Calculated properties

We ran r2SCAN on the (211) surface of Ba2FeTiO6 [I4/mmm] and found that its surface energy is 0.76 J/m2.
We ran r2SCAN on Ti3O [P6222, hexagonal] and found that its net magnetic moment is 0.00 μB/atom.
When a neutral N-site vacancy in Sc3ZrN4 [Pm-3m, cubic] is calculated with r²SCAN with the RPA's correction, the energy of a vacancy of N with the RPA's correction is 4.21 eV.
When Al3AsS3 [C2221, orthorhombic] is calculated with r²SCAN+rVV10, the volume is 22.0 Å³/atom.